| compound | case | functional | remark | result |
|---|---|---|---|---|
| gaseous InEtCl | name: chloro(ethyl)indium | r²SCAN-D4//ωB97X-D3(BJ) | not checked against measurements | vertical ionization potential 7.73 eV; first adiabatic ionization energy 6.93 eV; EA_vert 1.48 eV; EA_adiab 1.89 eV; anion VDE 2.09 eV |
| gaseous BCl(NMe2)2 | name: chlorobis(dimethylamino)borane | PBE0-D3(BJ)//ωB97X-D3(BJ) | - | vertical ionization potential 7.91 eV |
| gaseous BF(NH3) | name: amminefluoroboron | B2GP-PLYP-D3(BJ)//ωB97X-D3(BJ) | not checked against measurements | vertical ionization potential 9.50 eV; first adiabatic ionization energy 7.00 eV |
| gaseous TiF3(NH3) | name: amminetrifluorotitanium | r²SCAN-D4//ωB97X-D3(BJ) | not checked against measurements | vertical ionization potential 7.32 eV; first adiabatic ionization energy 6.73 eV; EA_vert 0.20 eV |
| gaseous Ru(OH) | name: hydroxoruthenium | B2GP-PLYP-D3(BJ)//ωB97X-D3(BJ) | not checked against measurements | vertical ionization potential 7.72 eV; first adiabatic ionization energy 7.62 eV |
| gaseous AlOCl | name: chlorooxoaluminium | ωB97M-V//ωB97X-D3(BJ) | not checked against measurements | vertical ionization potential 10.12 eV; first adiabatic ionization energy 9.85 eV; EA_vert 0.93 eV; EA_adiab 1.62 eV; anion VDE 2.47 eV |
| gaseous SbH(NHMe)2 | name: hydridobis(methylamido)antimony | CCSD(T)//ωB97X-D3(BJ) | not checked against measurements | vertical ionization potential 8.28 eV; first adiabatic ionization energy 7.80 eV |
| gaseous NiMe | name: methylnickel | CCSD(T)//ωB97X-D3(BJ) | not checked against measurements | vertical ionization potential 8.12 eV; first adiabatic ionization energy 8.09 eV; EA_vert 0.41 eV |